Calculated properties

crystal	system	method	remark	result
amorphous In-Ga-Zn-O (In:Ga:Zn = 1:4:1)	O atom (of a hydroxyl; neighbours Ga at 2.08 Å (which has 5 O), In at 2.18 Å (5 O), In at 2.38 Å (6 O); H at 0.989 Å; 0.99 Å from the defect) at interstitial H (charge +1; as a hydroxyl; nearest metals Ga at 2.4 Å, Zn at 2.5 Å, In at 2.6 Å, In at 2.8 Å and Zn at 3.4 Å), 1 eV broadening, energy scale calibrated to ZnO's measured peak	LAK with a full core hole on r2SCAN geometries	not checked against measurements; a learned potential made the glass	O K-edge absorption intensity at the top of peak 1 of 2 (as a cross section) 1.36 Mb; peak absorption cross section at the oxygen K edge (2nd peak out of 2) 0.99 Mb
amorphous In-Ga-Zn-O (In:Ga:Zn = 5:1:6)	O atom (of a hydroxyl; neighbours Zn at 1.96 Å (which has 4 O), Zn at 1.99 Å (4 O), In at 2.18 Å (4 O); H at 1.008 Å; 1.01 Å from the defect) at interstitial H (charge +1; as a hydroxyl; nearest metals Zn at 2.4 Å, Zn at 2.4 Å, In at 2.6 Å, Ga at 2.7 Å and In at 2.9 Å), 1 eV broadening, energy scale calibrated to ZnO's measured peak	LAK with a full core hole on r2SCAN geometries	not checked against measurements; a learned potential made the glass	height of the only peak in the O K-edge absorption cross-section 1.60 Mb
Ga-Zn-O in the amorphous phase (Ga:Zn at. ratio 1:1)	O atom (neighbours Ga at 1.91 Å (which has 5 O), Zn at 2.01 Å (5 O), Zn at 2.06 Å (4 O), Zn at 2.07 Å (4 O); 2.72 Å from the defect) at an O vacancy (charge 0; the missing O was bonded to 2 Ga and 1 Zn; nearest metals Ga at 1.5 Å, Ga at 1.6 Å, Zn at 2.3 Å, Zn at 3.3 Å and Ga at 3.6 Å), 1 eV broadening, energy scale calibrated to ZnO's measured peak	r2SCAN with half a core hole	not checked against measurements; a learned potential made the glass	O K-edge absorption intensity at the top of peak 1 of 3 (as a cross section) 1.28 Mb; peak absorption cross section at the oxygen K edge (2nd peak out of 3) 0.72 Mb; O K-edge XANES intensity at the top of peak 3 of 3 (as a cross section) 0.86 Mb
Ga-Zn-O in the amorphous phase (Ga:Zn at. ratio 5:1)	O atom (neighbours Ga at 1.85 Å (which has 4 O), Ga at 1.85 Å (4 O), Ga at 1.89 Å (5 O)), defect-free, quenched sample 8, 1 eV broadening, energy scale calibrated to ZnO's measured peak	LAK with a full core hole on r2SCAN geometries	not checked against measurements; a learned potential made the glass	O K-edge absorption intensity at the top of peak 1 of 3 (as a cross section) 1.28 Mb; peak absorption cross section at the oxygen K edge (2nd peak out of 3) 0.98 Mb; O K-edge XANES intensity at the top of peak 3 of 3 (as a cross section) 0.47 Mb
In-Ga-O in the amorphous phase (In:Ga at. ratio 1:2)	O atom (of a hydroxyl; neighbours Ga at 1.97 Å (which has 4 O), In at 2.21 Å (6 O), In at 2.42 Å (6 O); H at 0.995 Å; 1.0 Å from the defect) at interstitial H (charge +1; as a hydroxyl; nearest metals Ga at 2.3 Å, In at 2.6 Å, In at 2.6 Å, Ga at 2.7 Å and Ga at 2.7 Å), 1 eV broadening, energy scale calibrated to ZnO's measured peak	r2SCAN with a full core hole	not checked against measurements; a learned potential made the glass	height of the only peak in the O K-edge absorption cross-section 1.43 Mb
amorphous InGaZnO4 cooled from the melt at 3 K/ps	O atom (of a hydroxyl; neighbours Ga at 1.95 Å (which has 5 O), In at 2.12 Å (6 O); H at 0.982 Å; 0.98 Å from the defect) at interstitial H (charge +1; as a hydroxyl; nearest metals Ga at 2.3 Å, Ga at 2.6 Å, In at 2.8 Å, Zn at 2.9 Å and In at 3.0 Å), 1 eV broadening, energy scale calibrated to ZnO's measured peak	r2SCAN with half a core hole	not checked against measurements; a learned potential made the glass; includes a lasting rearrangement of the glass	O K-edge absorption intensity at the top of peak 1 of 3 (as a cross section) 0.60 Mb; peak absorption cross section at the oxygen K edge (2nd peak out of 3) 1.31 Mb; O K-edge XANES intensity at the top of peak 3 of 3 (as a cross section) 1.38 Mb
Ga-Zn-O in the amorphous phase (Ga:Zn at. ratio 2:1)	O atom (neighbours Ga at 1.83 Å (which has 4 O), Ga at 1.86 Å (4 O), Zn at 1.89 Å (4 O)), defect-free, quenched sample 5, 1 eV broadening, energy scale calibrated to ZnO's measured peak	LAK with a full core hole on r2SCAN geometries	not checked against measurements; a learned potential made the glass	O K-edge absorption intensity at the top of peak 1 of 3 (as a cross section) 1.33 Mb; peak absorption cross section at the oxygen K edge (2nd peak out of 3) 1.22 Mb; O K-edge XANES intensity at the top of peak 3 of 3 (as a cross section) 0.45 Mb
In-Ga-O in the amorphous phase (In:Ga at. ratio 1:1)	mean spectrum of 8 random O atoms, defect-free, quenched sample 8, 1 eV broadening, energy scale calibrated to ZnO's measured peak	r2SCAN with half a core hole	not checked against measurements; a learned potential made the glass	O K-edge absorption intensity at the top of peak 1 of 2 (as a cross section) 0.99 Mb; peak absorption cross section at the oxygen K edge (2nd peak out of 2) 0.99 Mb
amorphous In-Ga-Zn-O (In:Ga:Zn = 2:3:1)	O atom (neighbours Ga at 1.83 Å (which has 4 O), Ga at 1.84 Å (4 O), Zn at 2.06 Å (4 O)), defect-free, quenched sample 1, 1 eV broadening, energy scale calibrated to ZnO's measured peak	r2SCAN with half a core hole	not checked against measurements; a learned potential made the glass	O K-edge absorption intensity at the top of peak 1 of 2 (as a cross section) 1.18 Mb; peak absorption cross section at the oxygen K edge (2nd peak out of 2) 1.50 Mb
amorphous In-Ga oxide (In:Ga = 2:1)	O atom (neighbours Ga at 1.90 Å (which has 5 O), Ga at 1.91 Å (4 O), In at 2.25 Å (6 O), In at 2.43 Å (6 O); 3.97 Å from the defect) at an O vacancy (charge +2; the missing O was bonded to 1 In and 2 Ga; nearest metals Ga at 2.1 Å, In at 2.4 Å, Ga at 2.6 Å, In at 3.3 Å and In at 3.3 Å), 1 eV broadening, energy scale calibrated to ZnO's measured peak	r2SCAN with a full core hole	not checked against measurements; a learned potential made the glass	O K-edge absorption intensity at the top of peak 1 of 3 (as a cross section) 1.01 Mb; peak absorption cross section at the oxygen K edge (2nd peak out of 3) 0.98 Mb; O K-edge XANES intensity at the top of peak 3 of 3 (as a cross section) 0.38 Mb
In-Zn-O in the amorphous phase (In:Zn at. ratio 1:3)	O atom (neighbours Zn at 1.90 Å (which has 4 O), Zn at 1.92 Å (4 O), Zn at 2.01 Å (4 O), Zn at 2.06 Å (5 O)), defect-free, quenched sample 5, 1 eV broadening, energy scale calibrated to ZnO's measured peak	r2SCAN with a full core hole	not checked against measurements; a learned potential made the glass	O K-edge absorption intensity at the top of peak 1 of 3 (as a cross section) 1.27 Mb; peak absorption cross section at the oxygen K edge (2nd peak out of 3) 0.59 Mb; O K-edge XANES intensity at the top of peak 3 of 3 (as a cross section) 0.49 Mb
In-Ga-O in the amorphous phase (In:Ga at. ratio 1:5)	O atom (neighbours Ga at 1.83 Å (which has 4 O), Ga at 1.88 Å (4 O), Ga at 1.92 Å (4 O); 2.42 Å from the defect) at an O vacancy (charge +2; the missing O was bonded to 3 Ga; nearest metals Ga at 2.2 Å, Ga at 2.6 Å, Ga at 2.9 Å, Ga at 3.1 Å and Ga at 3.1 Å), 1 eV broadening, energy scale calibrated to ZnO's measured peak	LAK with a full core hole on r2SCAN geometries	not checked against measurements; a learned potential made the glass	O K-edge absorption intensity at the top of peak 1 of 2 (as a cross section) 1.25 Mb; peak absorption cross section at the oxygen K edge (2nd peak out of 2) 0.35 Mb